{"compound": "tetragonal MnCuCaGe2", "space_group": "I-4m2, tetragonal", "method": "HSE06 hybrid DFT", "softest optical mode frequency at q = 0 (negative if unstable) [cm⁻¹]": 83.10}
{"compound": "pseudocubic Si3P4", "space_group": "P-43m, cubic", "method": "MACE-MPA-0 (machine-learned potential)", "softest optical mode frequency at q = 0 (negative if unstable) [cm⁻¹]": 121.8}
{"compound": "MnP-type palladium monosilicide", "system": "under uniaxial strain of -1.2% in the [001] direction", "method": "DFT (PBEsol)", "softest optical mode frequency at q = 0 (negative if unstable) [cm⁻¹]": 92.83}
{"compound": "rhombohedral NiLa", "space_group": "R-3m, rhombohedral", "method": "DFT (PBEsol)", "softest optical mode frequency at q = 0 (negative if unstable) [cm⁻¹]": 43.58}
{"compound": "monoclinic Na2Te5", "space_group": "C2/m, monoclinic", "method": "SevenNet-l3i5 (machine-learned potential)", "softest optical mode frequency at q = 0 (negative if unstable) [cm⁻¹]": -32.97}
{"compound": "orthorhombic CuAg2W", "space_group": "Pmmm, orthorhombic", "method": "DFT (PBEsol)", "softest optical mode frequency at q = 0 (negative if unstable) [cm⁻¹]": 56.33}
{"compound": "MgHg4STe4", "space_group": "Imm2", "system": "-2% uniaxial strain along [001]", "method": "N12", "softest optical mode frequency at q = 0 (negative if unstable) [cm⁻¹]": 13.31}
{"compound": "tetragonal Zn2CoY3", "space_group": "P4/mmm, tetragonal", "method": "PET-OMat-S (machine-learned potential)", "softest optical mode frequency at q = 0 (negative if unstable) [cm⁻¹]": 63.27}
{"compound": "tetragonal ZnPb3S4", "space_group": "P4/mmm, tetragonal", "method": "r2SCAN meta-GGA", "softest optical mode frequency at q = 0 (negative if unstable) [cm⁻¹]": -150.6}
{"compound": "rhombohedral AuLuSTe", "space_group": "R-3m, rhombohedral", "method": "rVV10", "softest optical mode frequency at q = 0 (negative if unstable) [cm⁻¹]": 18.83}
{"compound": "monoclinic GaNbO4 (gallium niobate)", "space_group": "C2/m, monoclinic", "system": "(010) plane strained biaxially by +3%", "method": "PET-MAD-S 1.6 (machine-learned potential)", "softest optical mode frequency at q = 0 (negative if unstable) [cm⁻¹]": 116.8}
{"compound": "AgCuAl2Te4", "space_group": "I-4", "system": "+3% biaxial strain in the (100) plane, other dimensions held", "method": "r2SCAN meta-GGA", "softest optical mode frequency at q = 0 (negative if unstable) [cm⁻¹]": 47.45}